Computed values

HfTa2W2C5 (Imm2), -1.2% uniaxial strain along [010]
functional: SevenNet-l3i5 (machine-learned potential)
V/N: 11.1 Å3/atom

Ru2CoNi2Si10 (R3m)
functional: r2SCAN
V/N: 13.6 Å3/atom

Zn3SSeTe (P3m1)
functional: RPBE
V/N: 25.2 Å3/atom

NiCoLa2 (R3m)
functional: PBE
V/N: 25.9 Å3/atom

Mo3HfN4 (P2/m), under biaxial strain of -3% in the (001) plane
functional: PBE
V/N: 10.0 Å3/atom

BaCsI3 (Pnma), -2.25% strain applied along the [001] axis
functional: MACE-MPA-0+D3(BJ) (machine-learned potential)
V/N: 47.8 Å3/atom

Co3TaNb2 (Cm)
functional: PBEsol
V/N: 13.9 Å3/atom

TiNaNBr (R3m), under biaxial strain of +3% in the (0001) plane
functional: AM05
V/N: 16.8 Å3/atom